According to r²SCAN, O at an interstitial site in w-AlN (N↑ − N↓ equivalent to 0 μB at q = 0 and 1 μB at q = -1) (remark: one charge is never the lowest (negative U); one vibration describes it poorly; such values missed their lab check) has a dimensionless Huang–Rhys coupling constant S for the defect relaxing in charge state 0 from its charge -1 geometry of 59, an effective vibrational energy ħΩ of the charge 0 state along the 0/-1 configuration coordinate of 38 meV, an effective vibrational energy ħΩ of the charge -1 state along the 0/-1 configuration coordinate of 53 meV and a PL band width W(0 K) for hole capture by the -1 state of 0.51 eV.